Simulation summary

Formula; Space group; Case; Functional; Total gallium spin population [electrons]; Total indium spin population [electrons]; Total nitrogen spin population [electrons]; Total oxygen spin population [electrons]; Total tin spin population [electrons]; Total zinc spin population [electrons]
IGZO; P2/m, No. 10; N(O)–Sn(Ga) complex, Ga and Zn ordered in rows, charge +1, spin 1/2, on the O site with 2 Ga and 2 Zn at a mean 2.03 Å, about C1 symmetry; PBEsol on HSE06 geometries; 0.00; 0.00; 0.69; 0.27; -0.01; 0.06